Simulation summary

PBEsol predicts that hexagonal FeAl6Ge2 [P-62m] has a cell parameter a of 6.721 Å, a cell length c of 3.617 Å, a mass per unit volume of 4.259 g/cc and a mean nearest-neighbour distance of 2.480 Å.
PBEsol predicts that tetragonal Hf3ZrO8 [P-4m2] (under biaxial strain of -2% in the (110) plane) has a cell parameter a of 3.540 Å, a cell length c of 10.08 Å, a mass per unit volume of 9.927 g/cc, a mean nearest-neighbour distance of 2.063 Å, a minimum distance from Zr to its nearest neighbors of 2.071 Å and a largest Zr–ligand distance in the first coordination shell of 2.071 Å.
HSE06 predicts that rhombohedral CaInCl3 [R3m] has a cell parameter a of 7.626 Å, a cell length c of 9.618 Å, a mass per unit volume of 2.687 g/cc and a mean nearest-neighbour distance of 2.770 Å.
r²SCAN+D3(BJ) gives monoclinic HfZr2S3Te3 [Cm] a cell parameter a of 19.71 Å, a b of 3.786 Å, a cell length c of 6.531 Å, a mass per unit volume of 5.750 g/cc, a mean nearest-neighbour distance of 2.645 Å and a β (conventional cell) of 95.55 deg.
r²SCAN gives orthorhombic PbZrF6 [Cmme] a cell parameter a of 7.537 Å, a b of 11.24 Å, a cell length c of 5.319 Å, a mass per unit volume of 6.080 g/cc and a mean nearest-neighbour distance of 2.137 Å. In the lab, it shows a density of 5.9 g/cm³.
r²SCAN+rVV10 predicts that trigonal Sn3Br4I2 [P-3m1] has a cell parameter a of 4.385 Å, a cell length c of 19.56 Å, a mass per unit volume of 4.738 g/cc, a mean nearest-neighbour distance of 3.040 Å, a minimum distance from Br to its nearest neighbors of 2.995 Å and a largest Br–ligand distance in the first coordination shell of 3.005 Å.
HSE06 gives orthorhombic BiNbO4 [Cmc21] (-2% uniaxial deformation along [100]) a cell parameter a of 3.814 Å, a b of 15.29 Å, a cell length c of 5.728 Å, a mass per unit volume of 7.275 g/cc, a mean nearest-neighbour distance of 1.997 Å and a minimum distance from Bi to its nearest neighbors of 2.236 Å. As measured, unstrained BiNbO4 (phase not stated) has a density of 7.297 g/cm³ (from XRD lattice parameters).
r²SCAN gives CuGeO3 [P21/c] (-1.5% biaxial strain in the (001) plane) a cell parameter a of 4.800 Å, a b of 6.632 Å, a cell length c of 6.380 Å, a mass per unit volume of 6.037 g/cc, a mean nearest-neighbour distance of 1.835 Å and a minimum distance from O to its nearest neighbors of 1.788 Å. Experiment gives unstrained CuGeO3 (Pmma) a density of 5.1 g/cm³ (300 K).
r²SCAN+rVV10 predicts that monoclinic W4Te7Se [Cm] has a cell parameter a of 28.97 Å, a b of 3.514 Å, a cell length c of 6.083 Å, a mass per unit volume of 9.366 g/cc, a mean nearest-neighbour distance of 2.679 Å and a β (conventional cell) of 102.1 deg.
r²SCAN gives tetragonal Mo8Cr [I4/mmm] (under biaxial strain of +1% in the (001) plane) a cell parameter a of 9.450 Å, a cell length c of 3.106 Å, a mass per unit volume of 9.813 g/cc, a mean nearest-neighbour distance of 2.691 Å, a minimum distance from Mo to its nearest neighbors of 2.681 Å and a largest Mo–ligand distance in the first coordination shell of 3.180 Å.
r²SCAN gives monoclinic Ag2ZnGa2S5 [Cm] (under biaxial strain of -1.5% in the (001) plane) a cell parameter a of 19.78 Å, a b of 3.717 Å, a cell length c of 5.904 Å, a mass per unit volume of 4.639 g/cc, a mean nearest-neighbour distance of 2.315 Å and a minimum distance from Ag to its nearest neighbors of 2.502 Å.
PBEsol predicts that rhombohedral GeWF6 [R-3] has a cell parameter a of 5.330 Å, a cell length c of 15.16 Å, a mass per unit volume of 4.948 g/cc and a mean nearest-neighbour distance of 1.995 Å.